Q: What does r²SCAN+rVV10 give for a (101) slab of β-BeI2?
A: The E_surf is 0.21 J m-2.

Q: What does r²SCAN give for a (211) slab of MoBe3N4 (P-43m) (remark: may be polar)?
A: The E_surf is 2.39 J m-2.

Task: estimate the r²SCAN result for a (100) slab of K2Hf3O8 (P2_1/m) (remark: may be polar).
Answer: E_surf 1.06 J m-2

Q: What does r²SCAN give for a (111) slab of CdHgP4 (Pc) (remark: may be polar)?
A: The E_surf is 0.60 J m-2.

Task: estimate the r²SCAN result for a (010) slab of Sc2Te3 (Fddd).
Answer: E_surf 0.37 J m-2

Task: estimate the r²SCAN+rVV10 result for a (011) slab of SiPF7 (P1).
Answer: E_surf 0.11 J m-2

Task: estimate the r²SCAN result for the (130) surface of ZrGeSi (Cmcm).
Answer: E_surf 1.43 J m-2

Q: What does r²SCAN give for a (1-21) slab of Cs3As4OCl6F7 (P1)?
A: The E_surf is 0.08 J m-2.

Task: estimate the r²SCAN+rVV10 result for a (110) slab of Be2GeSiN4 (I-4).
Answer: E_surf 2.76 J m-2

Task: estimate the r²SCAN result for a (10-13) slab of AlMgB4 (P6/mmm).
Answer: E_surf 2.24 J m-2

Q: What does r²SCAN give for a (01-15) slab of W4Ti3C7 (R-3m)?
A: The E_surf is 3.12 J m-2.

Q: What does r²SCAN give for a (001) slab of WNb3 (Cmme)?
A: The E_surf is 2.18 J m-2.

Task: estimate the r²SCAN result for a (111) slab of Ni3Mn4As4 (P-43m).
Answer: E_surf 1.30 J m-2

Q: What does r²SCAN give for a (11-21) slab of WAl2O6 (P6/mcc) (remark: perhaps lowered by a distortion)?
A: The E_surf is 0.72 J m-2.

Q: What does r²SCAN+rVV10 give for a (0001) slab of Rh3GaCo2S8 (R-3m) (remark: may be polar)?
A: The E_surf is 1.07 J m-2.

Task: estimate the r²SCAN+rVV10 result for a (11-20) slab of In11YN12 (P3m1).
Answer: E_surf 1.69 J m-2

Task: estimate the r²SCAN result for the (113) surface of MnFeCo4GaSi (P4/mmm).
Answer: E_surf 2.49 J m-2

Q: What does r²SCAN give for the (01-13) surface of TiV2O3 (P-3m1)?
A: The E_surf is 1.32 J m-2.

Task: estimate the PBEsol result for a (110) slab of CoGe2 (Fm-3m) (without spin polarization).
Answer: E_surf 1.28 J m-2

Q: What does r²SCAN give for a (111) slab of ThPd6O8 (Fm-3m) (remark: may be polar)?
A: The E_surf is 1.12 J m-2.

Q: What does r²SCAN give for the (20-1) surface of Y3ScSi4O14 (P2)?
A: The E_surf is 1.19 J m-2.

Q: What does r²SCAN give for a (0001) slab of YGe2Si6O (R-3m)?
A: The E_surf is 1.11 J m-2.

Q: What does r²SCAN+rVV10 give for a (11-21) slab of SbTe2 (P-3m1)?
A: The E_surf is 0.27 J m-2.

Q: What does r²SCAN+rVV10 give for the (110) surface of (C2H6)(CH4)(HCl)2(PClF2) (P1) (remark: perhaps lowered by a distortion)?
A: The E_surf is 0.08 J m-2.

Q: What does r²SCAN give for a (10-1) slab of Sc3BaTe6 (C2/m)?
A: The E_surf is 0.36 J m-2.

Q: What does r²SCAN give for a (10-11) slab of TaAgO3 (R-3c) (remark: may be polar)?
A: The E_surf is 1.38 J m-2.

Task: estimate the r²SCAN result for a (0001) slab of γ-Be2BO3F (another cut of the same face) (remark: may be polar).
Answer: E_surf 2.05 J m-2

Q: What does r²SCAN give for the (100) surface of CaLa3Rh4O14 (Pmma)?
A: The E_surf is 1.23 J m-2.

Task: estimate the r²SCAN+rVV10 result for the (201) surface of Cu2Be3Te4 (P-4m2) (remark: perhaps lowered by a distortion).
Answer: E_surf 0.43 J m-2

Q: What does r²SCAN+rVV10 give for a (11-20) slab of BiIn2PtBa2As2 (P3m1)?
A: The E_surf is 0.71 J m-2.

Q: What does r²SCAN+rVV10 give for a (001) slab of YTlTe4 (P4/nbm) (remark: may be polar)?
A: The E_surf is 0.45 J m-2.

Q: What does r²SCAN give for a (201) slab of NbTa2B2 (Cmmm)?
A: The E_surf is 3.39 J m-2.